Calculated properties

[r²SCAN+rVV10] RbHg2S2Br (P21/m): Vzz(Hg) = -70.1 ×10²¹ V/m², EFG asymmetry parameter η at the Hg site = 0.16
[r²SCAN] CoIr2Pd (R-3m): Vzz(Ir) = 4.11 ×10²¹ V/m², EFG asymmetry parameter η at the Ir site = 0.00
[r²SCAN] Hf8MoPt2 (C2/m): Vzz(Pt) = 15.9 ×10²¹ V/m², EFG asymmetry parameter η at the Pt site = 0.14
[r²SCAN+rVV10] Ag2HgSiSe3S (Cm): Vzz(Hg) = 35.0 ×10²¹ V/m², EFG asymmetry parameter η at the Hg site = 0.06, absolute value of the nuclear quadrupole coupling constant of mercury = 327 MHz, highest nuclear quadrupole resonance frequency of mercury = 164 MHz
[r²SCAN] Tm4Os7Ge6 (Im-3m): Vzz(Ge) = -0.40 ×10²¹ V/m², EFG asymmetry parameter η at the Ge site = 0.00, absolute value of the nuclear quadrupole coupling constant of germanium = 1.92 MHz, highest nuclear quadrupole resonance frequency of germanium = 0.320 MHz
[r²SCAN] ScPt2Sn (Cmcm): Vzz(Pt) = 22.9 ×10²¹ V/m², EFG asymmetry parameter η at the Pt site = 0.99
[r²SCAN] Ba2AuZn (Amm2): Vzz(Au) = -17.9 ×10²¹ V/m², EFG asymmetry parameter η at the Au site = 0.96, absolute value of the nuclear quadrupole coupling constant of gold = 237 MHz, highest nuclear quadrupole resonance frequency of gold = 135 MHz
[r²SCAN] La2Au6In (P-3m1): Vzz(Au) = -7.88 ×10²¹ V/m², EFG asymmetry parameter η at the Au site = 0.10
[r²SCAN] BaPdAuIn2 (P4/nmm): Vzz(Au) = -3.58 ×10²¹ V/m², EFG asymmetry parameter η at the Au site = 0.00, absolute value of the nuclear quadrupole coupling constant of gold = 47.3 MHz, highest nuclear quadrupole resonance frequency of gold = 23.7 MHz
[r²SCAN] Ir2Cu3 (R-3m): Vzz(Ir) = 9.33 ×10²¹ V/m², EFG asymmetry parameter η at the Ir site = 0.00, absolute value of the nuclear quadrupole coupling constant of iridium = 184 MHz, highest nuclear quadrupole resonance frequency of iridium = 92.0 MHz
[r²SCAN] Sc2Fe3Ir (P63/mmc): Vzz(Ir) = -19.5 ×10²¹ V/m², EFG asymmetry parameter η at the Ir site = 0.00, absolute value of the nuclear quadrupole coupling constant of iridium = 384 MHz, highest nuclear quadrupole resonance frequency of iridium = 192 MHz
[r²SCAN+U] Mg2FeIrO6 (R3): Vzz(Ir) = 23.0 ×10²¹ V/m², EFG asymmetry parameter η at the Ir site = 0.08, absolute value of the nuclear quadrupole coupling constant of iridium = 454 MHz, highest nuclear quadrupole resonance frequency of iridium = 227 MHz
[r²SCAN+rVV10] NaAg2OsCl8 (P2/m): Vzz(Ag) = 2.29 ×10²¹ V/m², EFG asymmetry parameter η at the Ag site = 0.12
[r²SCAN] PuIr4B4 (P42/n): Vzz(Ir) = -12.1 ×10²¹ V/m², EFG asymmetry parameter η at the Ir site = 0.75, absolute value of the nuclear quadrupole coupling constant of iridium = 238 MHz, highest nuclear quadrupole resonance frequency of iridium = 130 MHz
[r²SCAN+rVV10] AgPd2AuF8 (P-1): Vzz(Ag) = -7.49 ×10²¹ V/m², Vzz(Au) = -12.7 ×10²¹ V/m², EFG asymmetry parameter η at the Au site = 0.18, absolute value of the nuclear quadrupole coupling constant of gold = 168 MHz, highest nuclear quadrupole resonance frequency of gold = 84.6 MHz
[r²SCAN] CoIrSb6 (C2/m): Vzz(Ir) = -4.34 ×10²¹ V/m², EFG asymmetry parameter η at the Ir site = 0.45, absolute value of the nuclear quadrupole coupling constant of iridium = 85.7 MHz, highest nuclear quadrupole resonance frequency of iridium = 44.3 MHz
[r²SCAN+rVV10] Hg3In2Se5S (R3): Vzz(Hg) = -18.3 ×10²¹ V/m², EFG asymmetry parameter η at the Hg site = 0.41, absolute value of the nuclear quadrupole coupling constant of mercury = 171 MHz, highest nuclear quadrupole resonance frequency of mercury = 87.8 MHz
[r²SCAN] LaIr2Al9 (I41/amd): Vzz(Ir) = 11.8 ×10²¹ V/m², EFG asymmetry parameter η at the Ir site = 0.72
[r²SCAN] La2PtCu3 (Fmmm): Vzz(Pt) = 24.9 ×10²¹ V/m², EFG asymmetry parameter η at the Pt site = 0.24
[r²SCAN+rVV10] LaAuBi2 (I4/mmm): Vzz(Au) = -3.70 ×10²¹ V/m², EFG asymmetry parameter η at the Au site = 0.00
[r²SCAN] RhPd4Pt4 (I4/mmm): Vzz(Pt) = 1.35 ×10²¹ V/m², EFG asymmetry parameter η at the Pt site = 0.70
[r²SCAN] LiSrMgAu2 (I-4m2): Vzz(Au) = -23.4 ×10²¹ V/m², EFG asymmetry parameter η at the Au site = 0.49, absolute value of the nuclear quadrupole coupling constant of gold = 309 MHz
[r²SCAN] VCoRuIr (Pmmm): Vzz(Ir) = 9.24 ×10²¹ V/m², EFG asymmetry parameter η at the Ir site = 0.50, absolute value of the nuclear quadrupole coupling constant of iridium = 182 MHz, highest nuclear quadrupole resonance frequency of iridium = 94.9 MHz
[r²SCAN] PtAg6Au12 (R-3): Vzz(Pt) = 4.17 ×10²¹ V/m², EFG asymmetry parameter η at the Pt site = 0.00